- HfZrSi4 [Pmma], (100) surface, 5.5 Å film: GGA-PBE mean nearest-neighbour (NN) spacing 2.542 angstrom, extent of the slab's atomic coordinates along the surface normal 3.878 angstrom, shortest interatomic distance 2.373 angstrom
- alpha-cristobalite gallium phosphate(110) surface, 9.7 Å thick layer: DFT-LDA EA 4.4 eV
- ZnIn2S4 [P63mc], Cu substituting for Zn, 1 in 6: r2SCAN+rVV10 (remark: doubtful: it includes the strain energy of another functional's geometry) substitution energy 1.9 eV
- ordered Hg0.6Zn0.4Se0.2Te0.8(010) surface [No. 8], 4.5 Å thick layer: r2SCAN meta-GGA EA 3.7 eV
- STO [No. 160]: r2SCAN meta-GGA maximum zone-centre vibrational frequency of the computational cell 843.9 cm-1
- NaIn(001) surface [No. 227], 7.4 Å thick layer: GGA-PBE mean nearest-neighbour (NN) spacing 3.225 angstrom, extent of the slab's atomic coordinates along the surface normal 6.629 angstrom, shortest interatomic distance 3.122 angstrom
- IGZO(11-20) surface [No. 160], 6.6 Å thick layer: GGA-PBEsol EA 4.8 eV
- HfZrN2 [P-6m2], neutral Hf vacancy, 36-atom cell: GGA-PBE N(E) within ~0.4 eV of EF 0.271 states/eV per atom
- β-lead(II) oxide, atomically thin sheet, 2-layer: rVV10 IP 4.9 eV
- MnFe5Se6 [P-3m1], Sb substituting for Se (site 2 of 3), 1 in 18: DFT-LDA N(E) within ~0.4 eV of EF 1.061 states/eV per atom, degree of spin polarisation around EF -19.21 %, largest single-site spin moment (m_max) 2.877 Bohr magnetons
- delta′-niobium nitride, P incorporated on the N sublattice, 12.5% P substitution: GGA-PBE N(E) within ~0.4 eV of EF 0.276 states/eV per atom
- BeCdZnSe3 [P3m1], (11-20) surface, 7.9 Å film: GGA-PBEsol theoretical band-gap energy 2.0 eV
- Al3P2As(010) surface [No. 44], 11.8 Å thick layer: HSE06@PBE IP 5.9 eV
- BiSb3Se3Te3 [Cm], Br substituting for Se (next to 6 Sb), 1 in 9: SCAN (remark: doubtful) total spin moment ms of the cell 0.029 Bohr magnetons, largest single-site spin moment (m_max) 0.002 Bohr magnetons
- HfO2 [P42/nmc], (100) surface, 7.2 Å film: SevenNet-l3i5 (machine-learned potential) specific surface energy 0.9 J m-2
- Al3InO6 [R3], neutral Al interstitial, 40-atom cell: r2SCAN meta-GGA greatest distance moved by any host atom 0.453 angstrom
- AlSb [R-3m]: DFT-LDA N(E) within ~0.2 eV of EF 0.433 states/eV per atom, average band velocity magnitude at EF 11.00 10⁵ m/s
- CsRbPdBr5Cl [No. 44]: DFT-LDA (remark: doubtful: it includes the strain energy of another functional's geometry) formation energy -1.4 eV atom⁻¹
- GaVC2 [P63mc]: PET-MAD-S 1.6 (machine-learned potential) formation energy 0.3 eV atom⁻¹
- trigonal Te [P3121], (0001) surface, 7.9 Å film: GGA-PBEsol extent of the slab's atomic coordinates along the surface normal 5.592 angstrom, shortest interatomic distance 2.901 angstrom
- ordered Ba0.5Sr0.5Hf0.5Zr0.5O3 [No. 129]: GGA-PBEsol formation energy -3.4 eV atom⁻¹
- ordered La2Hf1.5Ti0.5O7 [No. 166]: HSEsol theoretical band-gap energy 5.0 eV
- Li4La2TlIn [No. 166], Si incorporated on the Tl sublattice, 1 out of 4: GGA-PBE substitution energy 0.0 eV
- wurtzite aluminum nitride: GGA-PBEsol direction-averaged optical dielectric constant 4.563, long-wavelength refractive index n∞ averaged over polarisation directions 2.136, double refraction (ne − no) 0.054 [lab value: electronic permittivity 4.6, refractive index 2.25 (wurtzite, at 400 nm)]
- α-SnS [Pnma], (010) surface, 8.1 Å film: GGA-PBE EA 4.0 eV [lab value: SnS (Pnma): electron affinity 3.65 eV (single crystal, 300 K, XPS and IPES)]
- CdCl2 [R-3m], sheet, 4 layers: PBE+D3(BJ) mean nearest-neighbour (NN) spacing 2.656 angstrom, thickness excluding van der Waals radii 20.54 angstrom, mean layer spacing 5.875 angstrom
- ordered Ga0.25Al0.75N [No. 215], C incorporated on the N sublattice, 1 out of 16: revTPSS total spin moment ms of the cell 1 Bohr magnetons, largest single-site spin moment (m_max) 0.257 Bohr magnetons
- AlBN2(11-20) surface [No. 160], 5.7 Å thick layer: r2SCAN meta-GGA theoretical smallest direct gap 3.326 eV
- chalcopyrite CuTlSe2(110) surface, 4.1 Å thick layer: revPBE (remark: doubtful: it includes the strain energy of another functional's geometry) specific surface energy 0.1 J m-2
- indium monotelluride [No. 160], atomically thin sheet, 3-layer: r2SCAN+D3(BJ) conduction-band effective mass 0.32 m0
- ordered AlSe0.5S0.5 [No. 160], atomically thin sheet, 2-layer: DFT-LDA (remark: doubtful) EA 4.3 eV
- CuC2N2S2 [P-1]: MACE-MPA-0 (machine-learned potential) (remark: not the ground state; doubtful: it includes the strain energy of another functional's geometry) formation energy 0.2 eV atom⁻¹